crystal, space group, functional, result
InGa7Sb8, R3m, PET-OMat-S+D3(BJ) (machine-learned potential), elastic tensor component C44 24.27 GPa; Poisson's ratio (Hill) 0.261; empirically estimated Vickers hardness 4.067 GPa; isotropic aggregate VP 3.877 km s⁻¹; aggregate shear-wave velocity VS 2.206 km s⁻¹; Debye temperature from elastic constants 236.1 K
TiRu2Ni, P4/mmm, MACE-MPA-0 (machine-learned potential), elastic tensor component C44 126.3 GPa; Poisson's ratio (Hill) 0.332; isotropic aggregate VP 5.594 km s⁻¹; aggregate shear-wave velocity VS 2.803 km s⁻¹; Debye temperature from elastic constants 394.1 K
ScHf2Pt3, P4/mmm, PET-OMAD-S (machine-learned potential), elastic tensor component C44 52.31 GPa; Poisson's ratio (Hill) 0.386; isotropic aggregate VP 3.566 km s⁻¹; aggregate shear-wave velocity VS 1.536 km s⁻¹; Debye temperature from elastic constants 197.9 K
Sr2Ir2AlSi, P4mm, MACE-MPA-0 (machine-learned potential), elastic tensor component C44 30.26 GPa; Poisson's ratio (Hill) 0.204; isotropic aggregate VP 3.538 km s⁻¹; aggregate shear-wave velocity VS 2.158 km s⁻¹; Debye temperature from elastic constants 245.2 K
ZnAl2SnO6, P-3m1, rVV10, elastic tensor component C44 43.93 GPa; Poisson's ratio (Hill) 0.252
Y3IrNi2, P4/mmm, MACE-MPA-0 (machine-learned potential), elastic tensor component C44 28.89 GPa; Poisson's ratio (Hill) 0.342; isotropic aggregate VP 4.107 km s⁻¹; aggregate shear-wave velocity VS 2.013 km s⁻¹; Debye temperature from elastic constants 248.4 K
Ga2TeSe, P4mm, MACE-MPA-0 (machine-learned potential), elastic tensor component C44 12.44 GPa; Poisson's ratio (Hill) 0.291; isotropic aggregate VP 3.321 km s⁻¹; aggregate shear-wave velocity VS 1.802 km s⁻¹; Debye temperature from elastic constants 205.2 K
Ti3Rh2Pt, P4/mmm, PET-MAD-S 1.6 (machine-learned potential), elastic tensor component C44 55.85 GPa; Poisson's ratio (Hill) 0.387; isotropic aggregate VP 4.681 km s⁻¹; aggregate shear-wave velocity VS 2.014 km s⁻¹; Debye temperature from elastic constants 274.4 K